At the RPBE + harmonic transition-state theory on rescaled r2SCAN geometries and vibrations level, Br_i diffusion in Ru (P6_3/mmc) (along the fastest axis, parallel to the (001) plane, HBr and H2 partial pressures of 1 bar each, dilute-solution approximation, compound formation neglected) (remark: not checked against measurements; the small cell strains the interstitial, raising its energy; the small cell strains the saddle, raising its energy) shows a log10 permeability in atoms/(m·s) at 100 °C of -124.1, a log10 permeability in atoms/(m·s) at 400 °C of -61.4 and a log10 permeability in atoms/(m·s) at 800 °C of -32.2.
According to DD-r2SCAN, substitutional Sn on the Hf site in hafnon (HfSiO4) (lowest-energy structure taken separately for each charge) (remark: not checked against measurements) has a relaxation volume in charge state -2 with the Fermi level at the valence band maximum of 18.3 Å3, an Ω_rel for q = -2 with EF at the conduction-band minimum of 10.5 Å3, a ∂E^f/∂ε_biax, (001) plane, tensile ε > 0, q = -2, EF = VBM of -367 meV/% and a rate of change of formation energy with axial tensile strain, stress applied along [100] only, charge -2, electron chemical potential at the valence band maximum of -174 meV/%.
According to r2SCAN, Ag interstitial in hydrogenated amorphous silicon (a-Si:H, 10 at.% H) (charge state -1, EF at midgap, averaged over the lowest-energy site of each cell) (remark: not checked against measurements; a learned potential made the glass) has an incorporation energy with respect to bulk Ag of 0.35 eV and a solution energy (atomic Ag reference) of -2.52 eV.
According to PBEsol, the band of the antisymmetric C-H stretch of CH3 bonded to N (the 3rd highest in wavenumber of 3 such; 2 modes per cell) at the reacting site after the step O-H* + O-Hf(C5H5)(NMe2)2* → (O)2Hf(C5H5)(NMe2)* + HNMe2 (earlier: HfCp(NMe2)3 binds at O-H and loses NMe2 as HNMe2) on amorphous SiO2 with 4.1 OH per nm² (1.5 nm² cell) (remark: not checked against measurements; one small patch, and a learned potential made the glass; the product may have lower forms) has a surface-normal component of the infrared intensity per cell of 19 km/mol.
According to optB88-vdW//r2SCAN+rVV10, the reaction EtOH → OEt* + H* (by O-H scission; EtOH = ethanol) on bare Pt(111) (1.07 nm² cell) (remark: r2SCAN+rVV10 missed its lab check on barriers; its electronic state is in doubt) has an Ea from the adsorbed state of 0.85 eV and an ETS − E(separated reactants) of 0.15 eV.
According to r2SCAN, Pca2₁ HfO2 with 3.12% Gd on cation sites and 1.56% F on anion sites (unstressed, one Hf31GdO63F special quasi-random structure, single-domain, long axis labelled 1, positive 3 along the polarization relative to the fluorite parent phase) (remark: not checked against measurements) has an elastic constant C44 of 95 GPa, an elastic constant C55 of 90 GPa and an elastic constant C66 of 132 GPa.
According to r2SCAN+rVV10, a free-standing (001) nanosheet of β-Ga2O3 (C2/m) containing 6 layers of cations (Miller indices referred to a 12.2 × 3.0 × 5.8 Å cell, 2×1 surface cell, 2 H2O adsorbed per 37 Å² cell on each surface) (remark: not checked against measurements; sensitive to the arrangement of H; the k-mesh can miss a band edge) has a VBM depth below the mean vacuum level of the two faces of 7.07 eV, a χ (mean of both faces) of 3.80 eV and a calculated band-gap energy (counting any surface states) of 3.27 eV.
According to HSE06 ΔSCF on r2SCAN geometries, substitutional Ge on the Zr site paired with an O vacancy defect in baddeleyite (ZrO2) (charge 0, on the O site with 3 Zr at 2.05 to 2.16 Å, atom: Zr with 6 O at 2.02 to 2.17 Å, 2.2 Å from the defect) (remark: such values missed their lab check, which had only other elements) has a Zr 3d core-level binding energy shift from the defect-free crystal of 0.26 eV.
At the r2SCAN+rVV10 level, H2S on an otherwise clean Nb(110) surface (associative (non-dissociative) adsorption at 0.81 nm⁻²) (remark: at best metastable, as a reacted form is lower in r2SCAN+rVV10) shows a net Bader charge of the adsorbate of -0.34 e and an adsorption-induced work function change of -0.52 eV.
According to RPBE on r2SCAN geometries, one impact of a neutral 15 eV Ar atom on clean (110) surface of molybdenum (incident along the normal, on a line that passes 0.87 Å from Mo at the top and 0.84 Å from Mo 2.1 Å below the top, slab at 0 K, at the moment of the greatest force on the projectile) (remark: not checked against measurements; one trajectory, not a mean) has a potential energy referenced to the undisturbed surface and a distant projectile of 10.30 eV.
According to optB88-vdW//rev-vdW-DF2, the reaction Ti(N(CH3)2)CpN* → TiCpN* + N(CH3)2* on N/Ti-terminated TiN(100) (remark: the same calculation in rev-vdW-DF2 missed its lab check) has an activation energy from the adsorbed reactant of 1.72 eV.
According to PBEsol on HSE06 geometries, substitutional Fe on the Ga site paired with a Ga vacancy defect in hexagonal GaN (charge -2, spin 3, about C1 symmetry, nucleus: Ga with 4 N at 1.92 to 1.96 Å, 5.54 Å from the atom with the most spin) (remark: not a gapped ground state in this method; the isotropic part lacks core polarization) has a Fermi contact term for ⁶⁹Ga of -13.0 MHz and an axial hyperfine coupling constant b of ⁶⁹Ga (with A∥ = a + 2b) of -0.20 MHz.